Relaxed structures from a DFT study of the ligand transfer F* + BCl3 → Cl* + BFCl2, which hands Cl to a top Sc atom (originally bonded to 6 F) on ScF3(100) at its sixfold site

They can include metastable forms and reference structures, such as a clean host or a free molecule. Learned potentials proposed many of the starting structures, and made any amorphous part.

A slab (BCl3F90Sc30), relaxed in r2SCAN+rVV10 with the first 35 atoms held:
124
Lattice="12.7155 0 0 0 12.7155 0 0 0 27.5" pbc="T T F"
F 8.837 1.39 6.002
F 1.21 3.934 6.002
F 6.298 6.477 6
F 11.379 9.02 6.001
F 3.749 11.561 6.002
Sc 8.912 1.263 7.825
Sc 1.282 3.806 7.824
Sc 6.368 6.349 7.822
Sc 11.455 8.892 7.823
Sc 3.825 11.435 7.824
F 10.866 0.598 7.906
F 0.639 1.844 7.917
F 3.237 3.141 7.907
F 5.725 4.387 7.915
F 8.323 5.684 7.906
F 10.812 6.931 7.918
F 0.694 8.227 7.902
F 3.183 9.474 7.919
F 5.78 10.771 7.904
F 8.268 12.017 7.918
F 4.487 0.663 8.087
F 6.963 1.904 8.101
F 9.573 3.205 8.089
F 12.049 4.447 8.099
F 1.943 5.748 8.091
F 4.419 6.989 8.096
F 7.029 8.292 8.088
F 9.506 9.533 8.1
F 12.117 10.835 8.087
F 1.877 12.076 8.102
Sc 0.005 0.001 8.293
Sc 5.091 2.544 8.293
Sc 10.177 5.087 8.293
Sc 2.548 7.63 8.292
Sc 7.634 10.173 8.293
F 9.006 1.196 10.015
F 1.297 3.692 10.016
F 6.391 6.265 9.968
F 11.524 8.784 9.959
F 3.923 11.312 9.974
F 12.6 0.242 10.189
F 5.045 2.653 10.208
F 10.154 5.168 10.205
F 2.479 7.774 10.21
F 7.529 10.273 10.208
Sc 6.364 6.354 11.925
Sc 11.458 8.908 11.909
F 12.137 10.813 11.872
Sc 3.832 11.439 11.925
F 1.933 12.136 11.857
F 4.53 0.612 12.025
Sc 8.921 1.268 11.992
F 7.027 1.965 12.018
Sc 1.293 3.811 11.992
F 1.954 5.721 11.99
F 4.467 7.049 12.024
F 7.048 8.255 12.045
F 9.556 9.578 11.985
F 3.181 3.113 12.148
F 9.615 3.165 12.129
F 12.1 4.478 12.127
F 8.248 5.673 12.073
F 10.797 7.027 12.117
F 8.237 12.089 12.121
F 5.677 4.473 12.186
F 0.626 8.248 12.22
F 3.141 9.562 12.208
Sc 0.026 12.709 12.182
F 10.825 0.585 12.285
F 0.614 1.908 12.294
Sc 5.108 2.538 12.279
Sc 10.178 5.102 12.258
Sc 2.55 7.627 12.276
Sc 7.643 10.173 12.273
F 5.705 10.761 12.259
F 8.777 1.261 14.047
F 1.394 3.951 14.043
F 6.353 6.436 13.996
F 11.393 9.111 13.987
F 3.635 11.608 13.995
F 0.244 12.265 14.119
F 5.14 2.44 14.237
F 10.062 5.31 14.18
F 2.608 7.504 14.232
F 7.764 10.137 14.226
F 10.891 0.571 15.725
F 0.693 1.815 15.711
F 9.534 3.224 15.871
F 12.085 4.471 15.854
Sc 6.365 6.378 15.919
Sc 11.456 8.932 15.902
Sc 3.827 11.444 15.901
Sc 8.988 1.314 15.998
Sc 1.237 3.773 15.994
F 5.704 10.847 16.028
Sc 0.049 12.672 16.047
F 5.74 4.496 16.119
F 0.615 8.314 16.068
F 3.214 9.571 16.112
F 3.125 3.135 16.207
F 10.851 7.088 16.178
F 6.996 8.248 16.186
F 8.379 12.136 16.244
F 4.442 0.572 16.283
F 7.1 1.893 16.302
Sc 10.185 5.118 16.285
F 1.869 5.642 16.339
F 8.214 5.77 16.267
F 4.507 6.977 16.303
F 9.621 9.556 16.31
Sc 5.114 2.541 16.388
Sc 2.541 7.599 16.375
Sc 7.655 10.209 16.369
F 12.107 10.788 16.396
F 1.948 12.048 16.391
F 12.489 0.527 18.036
F 10.297 5.039 18.11
F 5.094 2.634 18.212
F 2.439 7.788 18.19
F 7.466 10.221 18.187
Cl 10.125 1.754 18.474
Cl 0.249 3.147 18.473
B 11.976 1.571 18.886
Cl 12.182 1.156 20.598

A slab (BCl3F90Sc30), relaxed in r2SCAN+rVV10 with the first 35 atoms held:
124
Lattice="12.7155 0 0 0 12.7155 0 0 0 27.5" pbc="T T F"
F 8.837 1.39 6.002
F 1.21 3.934 6.002
F 6.298 6.477 6
F 11.379 9.02 6.001
F 3.749 11.561 6.002
Sc 8.912 1.263 7.825
Sc 1.282 3.806 7.824
Sc 6.368 6.349 7.822
Sc 11.455 8.892 7.823
Sc 3.825 11.435 7.824
F 10.866 0.598 7.906
F 0.639 1.844 7.917
F 3.237 3.141 7.907
F 5.725 4.387 7.915
F 8.323 5.684 7.906
F 10.812 6.931 7.918
F 0.694 8.227 7.902
F 3.183 9.474 7.919
F 5.78 10.771 7.904
F 8.268 12.017 7.918
F 4.487 0.663 8.087
F 6.963 1.904 8.101
F 9.573 3.205 8.089
F 12.049 4.447 8.099
F 1.943 5.748 8.091
F 4.419 6.989 8.096
F 7.029 8.292 8.088
F 9.506 9.533 8.1
F 12.117 10.835 8.087
F 1.877 12.076 8.102
Sc 0.005 0.001 8.293
Sc 5.091 2.544 8.293
Sc 10.177 5.087 8.293
Sc 2.548 7.63 8.292
Sc 7.634 10.173 8.293
F 8.925 1.186 9.975
F 1.35 3.724 9.963
F 6.458 6.229 9.967
F 11.537 8.852 10.016
F 3.826 11.348 10.016
F 12.693 0.017 10.203
F 5.035 2.673 10.211
F 10.086 5.173 10.21
F 2.439 7.785 10.2
F 7.585 10.298 10.206
Sc 8.896 1.266 11.931
Sc 1.274 3.815 11.915
Sc 6.364 6.351 11.92
F 4.434 6.935 11.894
F 4.376 0.671 12
F 10.824 0.689 12.035
F 0.73 1.876 12.027
F 12.05 4.366 12.01
F 1.828 5.743 11.991
F 6.959 8.28 12.008
Sc 11.455 8.89 11.994
F 9.525 9.495 12.016
Sc 3.827 11.439 11.994
F 6.97 1.847 12.071
F 9.473 3.197 12.071
F 10.884 6.961 12.112
F 5.75 10.859 12.145
Sc 12.713 0.014 12.213
F 3.195 3.261 12.209
F 5.788 4.431 12.2
F 8.281 5.774 12.222
Sc 2.559 7.618 12.25
F 3.242 9.517 12.24
F 12.04 10.837 12.191
F 1.875 12.016 12.178
F 8.324 12.066 12.192
Sc 5.08 2.54 12.278
Sc 10.176 5.084 12.277
F 0.667 8.327 12.26
Sc 7.639 10.164 12.277
F 8.976 1.308 14.015
F 1.153 3.784 13.999
F 6.246 6.493 13.981
F 11.281 8.872 14.045
F 3.913 11.578 14.049
F 12.537 0.39 14.164
F 5.117 2.414 14.232
F 10.27 5.065 14.235
F 2.739 7.308 14.16
F 7.644 10.088 14.234
F 0.654 8.239 15.79
F 3.196 9.501 15.809
F 12.055 10.905 15.759
F 1.855 12.162 15.782
Sc 8.901 1.285 15.935
Sc 1.26 3.809 15.919
Sc 6.352 6.351 15.897
Sc 11.506 8.947 15.996
Sc 3.756 11.408 16
Sc 12.694 0.046 16.102
F 3.112 3.135 16.11
F 5.747 4.461 16.085
F 8.232 5.731 16.107
F 8.302 12.121 16.128
F 9.545 3.141 16.19
F 1.903 5.63 16.233
F 5.644 10.794 16.233
F 4.389 0.565 16.333
F 7.047 1.87 16.262
F 12.126 4.416 16.274
F 4.515 6.946 16.313
F 10.877 7.069 16.285
Sc 2.553 7.608 16.258
F 7.002 8.198 16.267
F 9.621 9.563 16.277
F 10.78 0.661 16.402
F 0.626 1.941 16.408
Sc 5.071 2.511 16.372
Sc 10.183 5.124 16.383
Sc 7.632 10.164 16.387
F 2.421 7.741 18.078
F 0.274 12.166 18.082
F 5.038 2.684 18.191
F 10.085 5.067 18.207
F 7.635 10.27 18.21
Cl 12.52 9.535 18.47
Cl 2.645 10.931 18.477
B 0.798 11.103 18.905
Cl 0.605 11.483 20.627

A slab (BCl3F90Sc30), relaxed in r2SCAN+rVV10 with the first 35 atoms held:
124
Lattice="12.7155 0 0 0 12.7155 0 0 0 27.5" pbc="T T F"
F 8.837 1.39 6.002
F 1.21 3.934 6.002
F 6.298 6.477 6
F 11.379 9.02 6.001
F 3.749 11.561 6.002
Sc 8.912 1.263 7.825
Sc 1.282 3.806 7.824
Sc 6.368 6.349 7.822
Sc 11.455 8.892 7.823
Sc 3.825 11.435 7.824
F 10.866 0.598 7.906
F 0.639 1.844 7.917
F 3.237 3.141 7.907
F 5.725 4.387 7.915
F 8.323 5.684 7.906
F 10.812 6.931 7.918
F 0.694 8.227 7.902
F 3.183 9.474 7.919
F 5.78 10.771 7.904
F 8.268 12.017 7.918
F 4.487 0.663 8.087
F 6.963 1.904 8.101
F 9.573 3.205 8.089
F 12.049 4.447 8.099
F 1.943 5.748 8.091
F 4.419 6.989 8.096
F 7.029 8.292 8.088
F 9.506 9.533 8.1
F 12.117 10.835 8.087
F 1.877 12.076 8.102
Sc 0.005 0.001 8.293
Sc 5.091 2.544 8.293
Sc 10.177 5.087 8.293
Sc 2.548 7.63 8.292
Sc 7.634 10.173 8.293
F 8.995 1.161 10.002
F 1.356 3.681 9.963
F 6.429 6.229 9.973
F 11.541 8.814 9.962
F 3.912 11.323 9.984
F 12.603 0.137 10.208
F 5.002 2.673 10.209
F 10.074 5.187 10.203
F 2.477 7.784 10.206
F 7.525 10.317 10.206
Sc 1.286 3.813 11.913
Sc 6.37 6.347 11.927
Sc 11.449 8.888 11.914
Sc 3.821 11.437 11.938
F 1.891 12.037 11.909
F 4.42 0.644 12.031
Sc 8.908 1.259 11.977
F 6.977 1.864 11.971
F 12.073 4.401 11.96
F 1.883 5.742 11.964
F 4.439 6.951 11.999
F 6.962 8.274 11.969
F 9.523 9.498 11.956
F 9.522 3.186 12.053
F 10.863 6.972 12.093
F 12.05 10.819 12.064
F 0.688 1.897 12.197
F 3.192 3.21 12.21
F 5.769 4.438 12.202
F 8.281 5.751 12.219
F 0.649 8.306 12.209
F 3.229 9.525 12.21
F 8.315 12.051 12.197
Sc 0.017 12.712 12.244
F 10.834 0.657 12.273
Sc 5.1 2.534 12.275
Sc 10.188 5.076 12.264
Sc 2.551 7.624 12.268
Sc 7.633 10.158 12.265
F 5.725 10.842 12.265
F 8.756 1.38 14.012
F 1.205 4.008 13.967
F 6.295 6.504 13.993
F 11.3 8.896 13.973
F 3.619 11.594 14.013
F 5.151 2.437 14.231
F 10.329 5.074 14.212
F 2.594 7.509 14.224
F 7.702 9.965 14.211
F 0.263 12.575 14.21
F 10.876 0.686 15.742
F 0.755 1.858 15.873
Sc 1.288 3.797 15.871
Sc 6.378 6.366 15.908
Sc 11.446 8.88 15.884
F 12.25 10.722 15.941
Sc 3.775 11.455 15.925
Sc 8.926 1.257 15.975
F 8.33 12.065 15.955
F 3.154 3.181 16.119
F 9.536 3.153 16.082
F 5.771 4.486 16.138
F 8.253 5.739 16.085
F 0.59 8.227 16.144
F 3.157 9.58 16.124
F 5.65 10.81 16.061
F 10.852 7.017 16.183
Sc 12.686 12.697 16.215
F 4.411 0.581 16.273
F 7.048 1.848 16.296
F 12.153 4.343 16.311
F 1.907 5.644 16.264
F 4.513 6.97 16.265
F 7.006 8.208 16.314
F 9.63 9.543 16.314
Sc 7.636 10.181 16.344
Sc 5.114 2.534 16.379
Sc 10.195 5.058 16.358
Sc 2.55 7.606 16.372
F 1.908 12.064 16.483
F 11.177 11.836 17.86
F 5 2.635 18.2
F 10.092 5.082 18.183
F 2.508 7.724 18.196
F 7.552 10.386 18.157
Cl 9.428 1.062 18.552
Cl 12.536 1.214 18.552
B 11.017 0.067 18.881
Cl 11.021 12.11 20.519

A slab (ClF89Sc30), relaxed in r2SCAN+rVV10 with the first 35 atoms held:
120
Lattice="12.7155 0 0 0 12.7155 0 0 0 27.5" pbc="T T F"
F 8.837 1.39 6.002
F 1.21 3.934 6.002
F 6.298 6.477 6
F 11.379 9.02 6.001
F 3.749 11.561 6.002
Sc 8.912 1.263 7.825
Sc 1.282 3.806 7.824
Sc 6.368 6.349 7.822
Sc 11.455 8.892 7.823
Sc 3.825 11.435 7.824
F 10.866 0.598 7.906
F 0.639 1.844 7.917
F 3.237 3.141 7.907
F 5.725 4.387 7.915
F 8.323 5.684 7.906
F 10.812 6.931 7.918
F 0.694 8.227 7.902
F 3.183 9.474 7.919
F 5.78 10.771 7.904
F 8.268 12.017 7.918
F 4.487 0.663 8.087
F 6.963 1.904 8.101
F 9.573 3.205 8.089
F 12.049 4.447 8.099
F 1.943 5.748 8.091
F 4.419 6.989 8.096
F 7.029 8.292 8.088
F 9.506 9.533 8.1
F 12.117 10.835 8.087
F 1.877 12.076 8.102
Sc 0.005 0.001 8.293
Sc 5.091 2.544 8.293
Sc 10.177 5.087 8.293
Sc 2.548 7.63 8.292
Sc 7.634 10.173 8.293
F 8.99 1.151 9.979
F 1.327 3.686 9.993
F 6.416 6.244 9.973
F 11.504 8.745 9.975
F 3.891 11.316 9.977
F 12.635 0.192 10.197
F 5.024 2.668 10.207
F 10.123 5.243 10.207
F 2.48 7.797 10.205
F 7.556 10.31 10.209
F 12.077 10.823 11.837
Sc 8.913 1.272 11.932
F 1.908 5.735 11.915
Sc 6.362 6.348 11.929
Sc 11.459 8.906 11.927
Sc 3.824 11.423 11.93
F 4.457 0.622 12.007
F 6.999 1.891 11.988
F 9.537 3.19 12.001
Sc 1.281 3.81 11.969
F 12.068 4.431 12.029
F 4.447 6.981 12.009
F 6.989 8.272 12.012
F 9.536 9.523 12.001
F 1.904 12.067 11.982
F 10.818 0.647 12.233
F 0.656 1.889 12.211
F 3.188 3.166 12.204
F 5.74 4.442 12.201
F 8.267 5.735 12.164
F 10.834 7.011 12.247
F 0.639 8.284 12.222
F 3.198 9.524 12.21
F 5.726 10.811 12.229
F 8.29 12.082 12.198
Sc 0.006 12.703 12.219
Sc 5.094 2.527 12.268
Sc 10.181 5.094 12.267
Sc 2.544 7.609 12.268
Sc 7.641 10.167 12.27
F 8.854 1.41 14.008
F 1.285 4.09 13.991
F 6.308 6.47 13.997
F 11.43 9.196 14.002
F 3.698 11.54 14.002
F 5.193 2.369 14.216
F 10.147 5.017 14.218
F 2.584 7.46 14.224
F 7.733 10.072 14.226
F 12.671 12.23 14.155
F 0.588 1.815 15.038
Sc 8.9 1.31 15.924
Sc 1.2 3.608 15.909
Sc 6.348 6.336 15.914
Sc 11.488 9.024 15.918
Sc 3.798 11.37 15.91
F 3.11 3.026 15.998
F 5.681 10.77 16.048
Sc 0.07 0.159 16.071
F 10.817 0.663 16.15
F 5.73 4.448 16.082
F 12.078 4.356 16.127
F 10.853 7.127 16.068
F 0.608 8.31 16.108
F 8.323 12.13 16.144
F 8.218 5.722 16.17
F 3.179 9.504 16.158
F 1.921 12.06 16.249
F 4.447 0.497 16.297
F 7.043 1.86 16.295
F 9.524 3.152 16.299
Sc 10.202 5.142 16.347
F 1.861 5.51 16.298
F 4.491 6.926 16.297
F 7 8.198 16.25
F 9.624 9.582 16.313
Sc 5.057 2.49 16.35
Sc 2.5 7.482 16.369
Sc 7.64 10.167 16.36
F 12.118 10.902 16.437
Cl 0.63 1.865 17.831
F 4.99 2.643 18.17
F 10.221 5.273 18.17
F 2.413 7.639 18.188
F 7.518 10.28 18.182

A slab (BCl3F90Sc30), relaxed in r2SCAN+rVV10 with the first 35 atoms held:
124
Lattice="12.7155 0 0 0 12.7155 0 0 0 27.5" pbc="T T F"
F 8.837 1.39 6.002
F 1.21 3.934 6.002
F 6.298 6.477 6
F 11.379 9.02 6.001
F 3.749 11.561 6.002
Sc 8.912 1.263 7.825
Sc 1.282 3.806 7.824
Sc 6.368 6.349 7.822
Sc 11.455 8.892 7.823
Sc 3.825 11.435 7.824
F 10.866 0.598 7.906
F 0.639 1.844 7.917
F 3.237 3.141 7.907
F 5.725 4.387 7.915
F 8.323 5.684 7.906
F 10.812 6.931 7.918
F 0.694 8.227 7.902
F 3.183 9.474 7.919
F 5.78 10.771 7.904
F 8.268 12.017 7.918
F 4.487 0.663 8.087
F 6.963 1.904 8.101
F 9.573 3.205 8.089
F 12.049 4.447 8.099
F 1.943 5.748 8.091
F 4.419 6.989 8.096
F 7.029 8.292 8.088
F 9.506 9.533 8.1
F 12.117 10.835 8.087
F 1.877 12.076 8.102
Sc 0.005 0.001 8.293
Sc 5.091 2.544 8.293
Sc 10.177 5.087 8.293
Sc 2.548 7.63 8.292
Sc 7.634 10.173 8.293
F 8.94 1.175 9.971
F 1.324 3.672 9.987
F 6.462 6.23 9.972
F 11.522 8.761 10.013
F 3.828 11.321 10.014
F 0.011 0.176 10.192
F 5.02 2.673 10.208
F 10.091 5.235 10.211
F 2.419 7.899 10.183
F 7.597 10.285 10.209
F 1.889 5.749 11.803
F 4.445 6.99 11.839
Sc 8.9 1.279 11.927
Sc 6.361 6.351 11.924
F 12.104 10.821 11.856
F 4.425 0.635 12.01
F 6.981 1.888 12.013
F 9.5 3.207 12.033
Sc 1.273 3.82 11.96
F 12.056 4.418 12.011
F 6.997 8.266 12.034
Sc 11.468 8.913 11.985
F 9.544 9.526 12.044
Sc 3.827 11.424 11.987
F 10.818 0.687 12.07
F 5.741 10.808 12.131
Sc 12.712 0.004 12.207
F 0.679 1.899 12.209
F 3.184 3.201 12.216
F 5.74 4.446 12.205
F 8.259 5.75 12.236
F 10.843 7.007 12.229
Sc 2.553 7.604 12.173
F 1.903 12.054 12.158
F 8.296 12.082 12.195
Sc 5.081 2.53 12.271
Sc 10.177 5.101 12.274
F 0.659 8.268 12.299
F 3.201 9.507 12.276
Sc 7.646 10.17 12.276
F 8.903 1.366 14.01
F 1.279 4.181 13.982
F 6.158 6.5 13.997
F 2.796 7.153 14.104
F 11.407 9.17 14.059
F 3.93 11.49 14.053
F 12.366 12.383 14.113
F 5.18 2.36 14.217
F 10.217 5.055 14.228
F 7.642 10.098 14.237
F 0.433 1.934 14.995
F 0.7 8.201 15.615
F 1.892 12.199 15.716
F 3.206 9.359 15.795
Sc 8.884 1.319 15.932
F 3.099 3.075 15.932
Sc 1.177 3.611 15.884
Sc 6.324 6.331 15.906
Sc 0.033 0.208 16.01
Sc 2.513 7.445 16.039
Sc 11.565 9.032 16.011
Sc 3.724 11.329 15.983
F 5.709 4.448 16.076
F 8.206 5.762 16.088
F 8.289 12.136 16.145
F 9.489 3.186 16.239
F 12.091 4.396 16.214
F 10.924 7.13 16.187
F 9.654 9.575 16.247
F 4.38 0.476 16.347
F 10.784 0.721 16.273
F 7.015 1.861 16.299
Sc 5.021 2.462 16.342
F 1.865 5.563 16.33
F 6.944 8.197 16.251
F 5.62 10.739 16.256
F 12.134 10.98 16.303
Sc 10.193 5.168 16.356
F 4.437 6.905 16.42
Sc 7.641 10.164 16.374
Cl 0.797 1.829 17.777
F 2.035 8.059 17.996
F 12.693 9.066 17.97
F 4.92 2.695 18.152
F 10.094 5.228 18.18
F 7.683 10.213 18.199
Cl 2.126 10.746 18.31
B 1.23 9.075 18.634
Cl 1.066 8.774 20.376

A slab (BCl3F90Sc30), relaxed in r2SCAN+rVV10 with the first 35 atoms held:
124
Lattice="12.7155 0 0 0 12.7155 0 0 0 27.5" pbc="T T F"
F 8.837 1.39 6.002
F 1.21 3.934 6.002
F 6.298 6.477 6
F 11.379 9.02 6.001
F 3.749 11.561 6.002
Sc 8.912 1.263 7.825
Sc 1.282 3.806 7.824
Sc 6.368 6.349 7.822
Sc 11.455 8.892 7.823
Sc 3.825 11.435 7.824
F 10.866 0.598 7.906
F 0.639 1.844 7.917
F 3.237 3.141 7.907
F 5.725 4.387 7.915
F 8.323 5.684 7.906
F 10.812 6.931 7.918
F 0.694 8.227 7.902
F 3.183 9.474 7.919
F 5.78 10.771 7.904
F 8.268 12.017 7.918
F 4.487 0.663 8.087
F 6.963 1.904 8.101
F 9.573 3.205 8.089
F 12.049 4.447 8.099
F 1.943 5.748 8.091
F 4.419 6.989 8.096
F 7.029 8.292 8.088
F 9.506 9.533 8.1
F 12.117 10.835 8.087
F 1.877 12.076 8.102
Sc 0.005 0.001 8.293
Sc 5.091 2.544 8.293
Sc 10.177 5.087 8.293
Sc 2.548 7.63 8.292
Sc 7.634 10.173 8.293
F 8.952 1.144 10.013
F 1.302 3.697 9.989
F 6.393 6.226 9.976
F 11.483 8.755 9.977
F 3.876 11.314 9.981
F 12.663 0.172 10.197
F 5.055 2.677 10.205
F 10.124 5.242 10.206
F 2.493 7.796 10.206
F 7.579 10.355 10.202
F 12.182 10.782 11.842
F 2.011 5.704 11.917
Sc 6.363 6.347 11.93
F 7.097 8.24 11.913
Sc 11.462 8.902 11.931
Sc 3.821 11.427 11.935
F 4.559 0.586 11.997
Sc 8.911 1.272 11.992
F 9.633 3.161 11.992
Sc 1.277 3.811 11.968
F 4.486 7.084 12.04
F 9.565 9.622 12.048
F 1.947 12.168 12.025
F 7.021 1.982 12.056
F 3.149 3.067 12.132
F 12.1 4.534 12.055
F 10.788 0.525 12.199
F 0.547 1.924 12.204
F 5.644 4.484 12.241
F 8.23 5.636 12.152
F 10.73 7.043 12.226
F 0.606 8.175 12.201
F 3.093 9.562 12.219
Sc 7.633 10.161 12.217
F 5.694 10.698 12.179
Sc 0.005 12.702 12.223
Sc 5.084 2.531 12.263
Sc 10.175 5.09 12.268
Sc 2.545 7.609 12.268
F 8.183 12.094 12.27
F 8.94 1.431 14.033
F 1.335 4.067 13.991
F 6.385 6.574 14.009
F 11.463 9.16 14.007
F 3.804 11.52 14.023
F 12.709 12.218 14.147
F 5.042 2.401 14.202
F 10.121 5.055 14.218
F 2.576 7.467 14.225
F 7.558 9.893 14.197
F 0.652 1.789 15.038
F 8.267 12.038 15.747
Sc 1.199 3.592 15.914
Sc 6.363 6.36 15.921
Sc 11.493 9.006 15.925
Sc 3.793 11.38 15.936
F 10.83 0.623 16.036
Sc 8.893 1.277 16.011
F 5.727 4.49 16.038
Sc 0.058 0.148 16.068
F 6.998 1.868 16.051
F 3.106 3.038 16.1
F 12.076 4.347 16.075
F 10.847 7.121 16.083
F 0.605 8.286 16.127
F 3.186 9.507 16.134
F 8.223 5.769 16.216
F 9.555 9.53 16.175
Sc 7.645 10.18 16.171
F 5.698 10.753 16.249
F 4.458 0.498 16.313
Sc 5.072 2.505 16.331
F 9.502 3.156 16.285
Sc 10.202 5.116 16.35
F 1.859 5.511 16.296
F 4.505 6.957 16.266
F 1.936 12.057 16.26
Sc 2.501 7.474 16.363
F 6.995 8.255 16.412
F 12.146 10.867 16.381
Cl 0.563 1.868 17.826
F 7.933 10.804 18.135
F 5.152 2.658 18.151
F 10.287 5.277 18.167
F 2.484 7.656 18.181
F 10.169 11.248 18.302
Cl 8.598 0.718 18.517
B 8.98 11.546 18.871
Cl 8.814 11.225 20.617
